Simulation summary

Calculations on pyrochlore yttrium hafnate with DFT-r2SCAN yield a formation energy of -3.84 eV per atom. Calculations on AgInSiTe4 (#82) with DFT-PBEsol yield a hole mass (harmonic mean over directions) of 0.203 m_e, a shear modulus (Hill average) of 17.78 GPa, a Young's modulus (Hill average) of 45.10 GPa, an elastic constant C11 of 49.27 GPa and an elastic constant C12 of 27.43 GPa. Calculations on RbAuICl (R3m) with DFT-r2SCAN yield a lowest optical phonon at the zone centre (negative if imaginary) of 47.16 cm⁻¹, a mean electronic relative permittivity of 2.425, a long-wavelength refractive index (mean over directions) of 1.557 and a birefringence (extraordinary less ordinary index) of 0.263. With r²SCAN+D3(BJ)-ATM, we obtain for ZrSe2I2 (C2/m) (+2% biaxial strain in the (001) plane) an energy relative to the unstrained cell of 5.447 meV/atom and a mean in-plane stress, positive in tension of 1.284 GPa. With rSCAN, we obtain for Hf3ZrC4 (P-6m2) (remark: doubtful: it includes the strain energy of another functional's geometry) a formation energy of -0.91 eV per atom. Calculations on Mg4Cd3O7 (#139) with DFT-r2SCAN yield a volume of 11.2 Å³ per atom. With DFT-r2SCAN, we obtain for InAlAsSb (#25) (-1.2% uniaxial strain along [010]) a volume of 28.5 Å³ per atom. Calculations on CdPtSn2O6 (#65) (at 6 GPa) with optB88-vdW yield a density of states within about 0.2 eV of the Fermi level of 0.073 states/eV per atom. With DFT-HSE06, we obtain for zinc-blende ZnS (+1% biaxial strain in the (110) plane) a calculated band gap of 3.27 eV. In the lab, unstrained ZnS (zincblende, F-43m) shows a band gap of 3.7 eV (300 K). With AM05, we obtain for CsKCd2Cl4Br2 (#139) (remark: doubtful) a mean electronic relative permittivity of 3.612, a long-wavelength refractive index (mean over directions) of 1.901 and a birefringence (extraordinary less ordinary index) of 0.067. With DFT (LDA), we obtain for CsCl-type cobalt aluminide (+3% biaxial strain in the (111) plane, other dimensions held) (remark: without LO-TO splitting) a highest zone-center phonon of 345 cm⁻¹. With HSE12s, we obtain for SrSnC (#129) a density of states within about 0.2 eV of the Fermi level of 0.208 states/eV per atom, a shear modulus (Hill average) of 36.68 GPa, a Young's modulus (Hill average) of 87.80 GPa, an elastic constant C11 of 92.02 GPa, an elastic constant C12 of 14.08 GPa and an elastic constant C13 of 25.40 GPa. With DFT-r2SCAN, we obtain for In3AlPAs3 (#25) (at 2 GPa) a lowest optical phonon at the zone centre (negative if imaginary) of 46.45 cm⁻¹. Calculations on Nb3As (#223) with PET-OMat-S (machine-learned potential) yield a lowest optical phonon at the zone centre (negative if imaginary) of 69.38 cm⁻¹. With optB88-vdW, we obtain for NbPtCu (P-6m2) a volume of 15.2 Å³ per atom. Calculations on tau-MnAl (P4/mmm) (+1% uniaxial strain along [100]) with HISS yield a density of states within about 0.2 eV of the Fermi level of 0.311 states/eV per atom, a spin polarisation near the Fermi level of -6.31 % and a largest spin moment on one atom of 4.351 μB. Experiment gives unstrained MnAl (τ, P4/mmm) an ordered moment of 1.94 μB (for Mn). With DFT-PBEsol, we obtain for WMo2Re (#123) (remark: doubtful) a density of states within about 0.2 eV of the Fermi level of 0.863 states/eV per atom and a mean Fermi velocity of 4.325 10⁵ m/s. With PBEsol+U, we obtain for delafossite LaCuO2 (R-3m) a lowest optical phonon at the zone centre (negative if imaginary) of 115.8 cm⁻¹. With DFT-HSE06, we obtain for Ca2AuAs (R3m) a calculated band gap of 0.60 eV. Calculations on Ca2MgN2 (#12) (+0.5% biaxial strain in the (001) plane) with DFT-r2SCAN (remark: without LO-TO splitting) yield a highest zone-center phonon of 571 cm⁻¹. With DFT-PBEsol, we obtain for Ti2AgIn (P4/mmm) a density of 7.601 g/cm³, a mean distance to the nearest neighbour of 2.863 Å, a lattice constant a of 4.049 Å, a lattice constant c of 4.242 Å and a mean distance from the Ag site to its 12 nearest neighbours of 2.909 Å. With DFT-PBEsol, we obtain for Ba2Mg2SiGe (#26) a lowest optical phonon at the zone centre (negative if imaginary) of 58.06 cm⁻¹. Calculations on CsNaCdSnS4 (#82) with DFT-HSE06 yield a density of 3.651 g/cm³, a mean distance to the nearest neighbour of 2.607 Å, a lattice constant a of 7.132 Å, a lattice constant c of 9.213 Å and a mean distance from the Cs site to its 4 nearest neighbours of 3.387 Å. With r²SCAN-L, we obtain for Ca4MgAg (#123) (remark: doubtful: it includes the strain energy of another functional's geometry) a formation energy of -0.11 eV per atom. Calculations on Mg4Au4GaSn3 (#215) with MACE-MPA-0 (machine-learned potential) (remark: without LO-TO splitting) yield a highest zone-center phonon of 209 cm⁻¹. With DFT-PBEsol, we obtain for Sc2S2Se (#71) a static dielectric constant of 20.6. With DFT-HSE06, we obtain for β-gallium oxide (-1.5% biaxial strain in the (010) plane) a calculated band gap of 4.25 eV. Experiment gives unstrained Ga2O3 (β, C2/m) a band gap of 4.6 eV. Calculations on ZrTi2InC (P4/mmm) with DFT-r2SCAN yield a density of states within about 0.2 eV of the Fermi level of 0.772 states/eV per atom, a Drude plasma energy (mean over directions) of 2.833 eV, a Drude plasma energy (in the basal plane) of 2.627 eV, a Drude plasma energy (along c) of 3.206 eV, a resistivity times mean free path, ρλ (mean over directions) of 16.28 10⁻¹⁶ Ω m² and a resistivity times mean free path, ρλ (in the basal plane) of 18.18 10⁻¹⁶ Ω m². With optB88-vdW, we obtain for YMgLa2 (#225) a density of states within about 0.2 eV of the Fermi level of 1.356 states/eV per atom and a mean Fermi velocity of 2.881 10⁵ m/s. With B3LYP+SOC, we obtain for Ba3Se2Te (#164) (on the lattice of Pb3Se2Te) a calculated band gap of 2.03 eV. With DFT-r2SCAN, we obtain for CuGePSe (#160) (remark: without LO-TO splitting) a highest zone-center phonon of 383 cm⁻¹. Calculations on In2Ga2P3As (#115) with DFT-r2SCAN yield a calculated smallest direct gap of 1.110 eV.